DFT-r2SCAN predicts that GaAl3P3Sb (Cm) (-3% uniaxial strain along [010]) has a softest optical mode frequency at q = 0 (negative if unstable) of 63.61 cm-1. DFT-PBEsol predicts that ordered Cs0.5Rb0.5SnF3 (Amm2) has a softest optical mode frequency at q = 0 (negative if unstable) of 20.97 cm-1, an ε∞ (isotropic average) of 2.873 and an isotropically averaged refractive index n(λ → ∞) of 1.695.